First-principles data

According to DFT-LDA, a bilayer of H-MoSTe (Te-Mo-S from the bottom) on H-MoSTe (S-Mo-Te from the bottom) in AbA CbC stacking (sites lettered from the bottom, anions in capitals) (remark: not checked against measurements) has a relative energy with respect to AbA BaB stacking of 64.72 meV per unit cell, a vdW gap d_vdW (atomic plane to atomic plane) of 3.809 angstrom, a wavenumber of the rigid-layer shear mode of 2.9 1/cm and a rigid-layer compressional mode frequency of 22.8 1/cm.